First-principles data

- CH₃NC(CH₂)NCH₃ on Ru(101̄1): rev-vdW-DF2 (remark: this method missed its lab check) energy of formation from CH₄(g), NH₃(g) and H₂(g) 2.49 eV
- one molybdenum atom adsorbed on the (321) surface of molybdenum already carrying 16.2 silicon atoms per square nanometer, periodic surface cell of 1.11 square nanometres: r2SCAN+rVV10//rev-vdW-DF2 (remark: the same calculation in rev-vdW-DF2 missed its lab check on clean surfaces; the surface itself rearranges; the layer rearranges into a higher form than its reference, and a lower one may exist) formation energy with solid elemental Mo as reference 0.10 eV, change in E_ads with respect to the pristine surface (positive = less strongly bound) -0.49 eV
- single F-for-O substitution in a low-density model of amorphous InGaZnO₄ at 5.24 g/cm³, O site originally coordinated by two Ga (1.80, 1.87 Å) and one Zn (1.95 Å), Fermi level at the CBM, referenced to ½F₂ and ½O₂: HISS (remark: a learned potential made the glass; not checked against measurements; one site in one model) defect formation energy, q = +1 -0.14 eV
- Ir(cyclo[CCHCHCHCH])(C2H4)2 adsorbed on Ir(111): optB88-vdW//rev-vdW-DF2 (remark: the same calculation in rev-vdW-DF2 missed its lab check) formation energy E_f with respect to solid iridium and gaseous CH₄ and H₂ 7.58 eV
- CF₂ on Rh(211): optB88-vdW//rev-vdW-DF2 (remark: the same calculation in rev-vdW-DF2 missed its lab check) energy of formation from HF(g), CH₄(g) and H₂(g) 1.51 eV